Simulation summary

formula  symmetry  case  theory  remark  result
Ni(CH2CHCH) on Al-terminated NiAl(100)  -  -  rev-vdW-DF2  this method missed its lab check  formation energy, ΔE_form, using solid Ni, CH4 gas and H2 gas as references 1.63 eV
wurtzite GaN  P63mc  (Zn(Ga)–Va(Ga)) defect complex, spin magnetic moments of 3 and 2 μB in charge states -1 and -2, respectively  DD-r2SCAN  the spin is unsure; the pair isn't bound at some charges; such values missed their lab check  vertical emission energy for recombination of a conduction band electron with the defect in charge state -1 1.12 eV; E_opt (vertical), electron photoionization to the conduction band from charge -2 2.26 eV; vertical emission energy for radiative hole capture at charge state -2 1.43 eV; vertical excitation energy from the VBM to the defect level, initial charge state -1 2.57 eV
surface formed when 4.7 Cl atoms per nm² are added to clean Ge(100) with p(2×2) dimer buckling  -  recoil ejection of Cl from the surface, topmost Cl, bonded to 1 surface Ge atom, initial velocity along the outward normal, 1.28 nm² supercell, T = 0 K  PBEsol on r2SCAN geometries  the same calculation in r2SCAN missed its lab check on differences between elements' cohesive energies  energy to remove a neutral Cl atom to infinity without relaxation 3.79 eV
SiI3N(CH3)2(ads) on the mixed Si–Ti termination of C54-TiSi2(131) (unit cell edges a < b < c)  -  -  rev-vdW-DF2  an adsorbed state has a lower form, perhaps behind a barrier; some starts fell apart, so it may be short-lived  adsorption-induced change in zero-point energy 0 eV; net atoms-in-molecules (AIM) charge of the adsorbate -0.28 e; work function change upon adsorption at one adsorbate per 1.11 nm² -0.14 eV; highest adsorbate normal-mode frequency (harmonic approximation) 3024 cm⁻¹
beta-Ga2O3  -  (Ca(Ga)–Zn(Ga)) defect complex, charge -1, spin 1/2, on the Ga site with 4 O at a mean 1.84 Å and the Ga site with 6 O at a mean 2.00 Å, about C1 symmetry, nucleus: Ca with 6 O at 2.18 to 2.32 Å, part of the defect, 2.24 Å from the atom with the most spin  HSE06  the isotropic part lacks core polarization  smallest-magnitude principal value of the ⁴³Ca hyperfine tensor 2.62 MHz; middle principal ⁴³Ca hyperfine interaction constant by absolute value 3.12 MHz; ⁴³Ca principal hyperfine constant A_3 (largest in magnitude) 3.21 MHz
2H-AlN  -  (Zr(Al)–H(i)) defect complex, charge -1, spin 1/2, about Cs symmetry, nucleus: Al with 4 N at 1.81 to 1.90 Å, 3.23 Å from the atom with the most spin, mean of 2 alike  DD-PBE0 on HSE06 geometries  the sign means little, as η is near 1  e²qQ/h of ²⁷Al 3.78 MHz
gaseous ZrCpF2  -  name: (cyclopentadienyl)difluorozirconium  binary-encounter-Bethe (BEB) theory on G0W0 levels//ωB97X-D3(BJ)  not checked against measurements  total cross section for ionization by electron impact at 8 eV 0.195 Å²; total cross section for ionization by electron impact at 10 eV 0.603 Å²; total cross section for ionization by electron impact at 12 eV 1.44 Å²; total cross section for ionization by electron impact at 15 eV 2.90 Å²; total cross section for ionization by electron impact at 20 eV 6.51 Å²; total cross section for ionization by electron impact at 30 eV 11.9 Å²
homogeneous gas reaction in which ZrCl4 and GeH4 swap ligands to yield ZrHCl3 and GeH3Cl  -  -  ωB97M-V//ωB97X-D3(BJ)  not checked against measurements  enthalpy of the singlet transition state relative to the separated reactants at 298 K 139.0 kJ/mol
Sr-Ge co-doped h-BN-like GaN (4.17% Sr, 4.17% Ge of cation sites), constrained to be planar  -  fully relaxed, single Ga44Sr2Ge2N48 SQS  PBEsol  not checked against measurements  a 3.349 Å; lattice constant c 4.716 Å
initially bare Ir(100), after adsorbing 3.4 F per nm²  -  reaction F(g) → F(surface), 1.18 nm² cell  rev-vdW-DF2//r2SCAN+rVV10  r2SCAN+rVV10 missed its lab check  cumulative average reaction energy up to this coverage, starting from zero -3.93 eV
nitrogen migration along a Σ5 [001](210) symmetric tilt grain boundary of bcc-Mo  -  -  PBEsol  the same calculation in r2SCAN missed its lab check  energy of substitutional N relative to the lowest-energy N configuration there 0.25 eV; energy difference between interstitial N and the most stable state of N there 0.00 eV
Al3Ti  I4/mmm  diffusion of interstitial argon, resting state: Ar_Al + kicked-out Al, values at the highest TS for 3D diffusion, Ar coordination: 3 Al + 2 Ti, off-lattice host Al  r2SCAN  -  energy ħω of the lower of the two Ar modes transverse to the diffusion path (frozen lattice) 34 meV; vibrational quantum of Ar for the higher of two modes orthogonal to the reaction coordinate (rigid host) 40 meV
aqueous-phase scission of the germanium–oxygen bond in GeH(SiH3)2-OH (a molecular model for SiGe) by HCl  -  with 3 additional explicit waters, etchant as a preformed complex at 1 M, direct adduct-free alternative to the lowest pathway located  ωB97M-V/SMD//B3LYP-D4  this method missed its lab check  Gibbs energy of activation at 25 °C taken as the largest increase from the reactants or any preceding minimum 29.1 kJ/mol
aqueous-phase rupture of the Ge–N linkage in GeF3-NH2, a molecular model of surface-oxidised germanium nitride, by water alone  -  microsolvated by 3 additional waters, in pure water, associative channel  ωB97M-V/SMD//B3LYP-D4  this method missed its lab check  relative Gibbs energy of TS4 (Ge-O bond forming, 25 °C, separated reactants = 0) -45.7 kJ/mol; Gibbs free energy change from the separated reactants to the fourth intermediate (an adduct) at 25 °C -80.1 kJ/mol; G(TS5) − G(separated reactants) for Ge–N scission and H transfer at 25 °C -0.5 kJ/mol; ΔG of the product complex vs. separated reactants (25 °C) -86.7 kJ/mol
amorphous indium gallium zinc oxide with an atomic ratio of In:Ga:Zn = 1:1:4  -  Zn atom (bonded to 4 O; 2.61 Å from the defect) at an O vacancy (charge +2; the missing O was bonded to 1 In and 2 Zn; nearest metals Zn at 1.9 Å, Zn at 2.2 Å, Zn at 2.6 Å, In at 3.0 Å and In at 3.4 Å)  r2SCAN  not checked against measurements; a learned potential made the glass; without the cell's charged background, about 0.2 eV higher per unit of positive charge; with the core hole its sign may differ  initial-state Zn 1s binding energy relative to the average for zinc in the defect-free film -0.21 eV; Zn 1s binding energy shift without final-state effects, relative to the same atom in the absence of the defect -0.24 eV
homogeneous gas-phase protolytic reaction between TiH2Cl2 and H2 producing TiH3Cl and HCl  -  -  PW6B95-D3(BJ)//ωB97X-D3(BJ)  the same calculation in ωB97M-V missed its lab check on transition metals' reaction enthalpies  298 K reaction enthalpy 199.4 kJ/mol